Computed values

With RPBE ΔSCF on r2SCAN+rVV10 geometries, we obtain for a surface Ru atom (bonded to 9 Ru, and to B of the adsorbate; level with the adsorbate-free surface's top heavy atom) beside reacted BCl3 (split into BCl2 (on Ru) and Cl (on Ru)) on bare Ru(0001) (coverage 0.99 per nm²) (remark: its lab check passed, but had no case like this; other products may be lower) a Ru 3d5/2 core-level binding energy relative to E_F (calibrated against one experimental peak) of 279.60 eV and a Ru 3d5/2 binding energy shift relative to the substrate peak of -0.39 eV.